Simulation summary

Formula; Space group; Case; Theory; Remark; Result
Ni2Al3; P-3m1; 0.2 at.% excess Al; r2SCAN + dilute-defect thermodynamics; "this method missed its lab check on diffusion in compounds; a lower path may exist"; "effective activation energy for diffusion in the basal plane via the Al antisite-vacancy pair at 300 °C (formation + migration) 2.68 eV; effective activation energy for diffusion in the basal plane via the Ni antisite-vacancy pair at 300 °C (formation + migration) 7.49 eV; effective activation energy for divacancy-mediated diffusion in the basal plane at 300 °C (formation + migration) 4.63 eV"
AlCu; C2/m, No. 12; Cu-rich by 0.2 at.%, β = 125°; r2SCAN + dilute-defect thermodynamics; "this method missed its lab check on diffusion in compounds; a lower path may exist"; "total effective activation energy Q_a for diffusion parallel to the a axis by the Al antisite/vacancy defect pair at 300 °C, sum of formation and migration terms 2.98 eV; total effective activation energy Q_a for diffusion parallel to the a axis by the Cu antisite/vacancy defect pair at 300 °C, sum of formation and migration terms 2.27 eV"
AlRe2; I4/mmm, No. 139; 0.2 at.% Al-rich; RPBE + dilute-defect thermodynamics; "the same calculation in r2SCAN missed its lab check on diffusion in compounds; a lower path may exist"; "Arrhenius activation energy of D_c for the Al antisite-vacancy pair at 300 °C, including defect formation and migration 5.15 eV; Q_eff for c-axis diffusion via divacancies at 300 °C, E_f + E_m 9.62 eV; apparent activation energy for diffusion parallel to c by the Al interstitial mechanism at 300 °C, formation and migration energies combined 7.34 eV; apparent activation energy for diffusion parallel to c by the Re interstitial mechanism at 300 °C, formation and migration energies combined 8.88 eV"